We ran r²SCAN on V_Si near the Si2N2O/Si(001) interface (3.5 Å from interface 2 into the Si, bonded to 4 Si atoms) (remark: one site in one model; a nearby site is lower; a lower state of another sort isn't counted; includes a wider rearrangement of the stack; its rebonding leaves an atom further out short of a bond; not converged with the cell's size; the same calculation in HSE06 missed its lab check) and found that its defect effective U parameter centered on charge state +1 is 0.94 eV.